DFT results

r2SCAN+rVV10 predicts that NiAlSb [P21/m] has an E_form of -0.42 eV per atom.